First-principles data

compound & space group & system & theory & lowest optical phonon frequency at Γ (imaginary shown as negative) [1/cm] & orientation-averaged phonon thermal conductivity at 300 K [W/(m·K)] & κ$_L$ (⊥ c, 300 K) [W/(m·K)] & lattice thermal conductivity κ$_L$ along c at 300 K [W/(m·K)] & directionally averaged lattice thermal conductivity at 300 K without isotope scattering [W/(m·K)] \\
\hline
ordered Mg$_{0.5}$Cd$_{0.5}$S & P$\bar{4}$m2, no. 115 & +1% (001) biaxial strain & PBEsol & 82.52 & 11.32 & 12.41 & 9.129 & 11.66 \\